Calculated properties

crystal & symmetry & method & remark & ΔH$_{f}$ [eV per atom] \\
\hline
Co$_{6}$NiTa$_{2}$Si$_{2}$ & P3m1 & MACE-MPA-0 (machine-learned potential) & - & -0.3 \\
Ba$_{2}$AuP & R3m & r²SCAN+D4 & - & -1.0 \\
ScPd$_{6}$Bi & P4/mmm & DFT-LDA & doubtful: it includes the strain energy of another functional's geometry & -0.5 \\
TiMoS$_{3}$Se & R3m & r²SCAN+D3(BJ) & - & -1.2 \\
Rb$_{2}$NiH$_{4}$ & I4/mmm & PET-OMat-S (machine-learned potential) & - & -0.2 \\
Rb3BiAs6Se12 & P-3 & MS1 & doubtful: it includes the strain energy of another functional's geometry & -0.5 \\
ZnTiF$_{6}$ & Fm-3m & WC & doubtful: it includes the strain energy of another functional's geometry & -3.0 \\
Hf$_{4}$NbS$_{8}$Te$_{2}$ & P3m1 & GGA-PBEsol & doubtful: it includes the strain energy of another functional's geometry & -1.4 \\
Zr$_{3}$Ir$_{2}$PdZnIn$_{2}$ & Amm2 & DFT-LDA & doubtful: it includes the strain energy of another functional's geometry & -0.7 \\
B$_{7}$P$_{4}$Sb$_{3}$ & R3m & MACE-MPA-0 (machine-learned potential) & - & 0.1 \\
Au7Ni2In2 & Immm & GGA-PBEsol & - & -0.1 \\
CrTaN$_{2}$ & Cm & MACE-MPA-0 (machine-learned potential) & - & -0.8 \\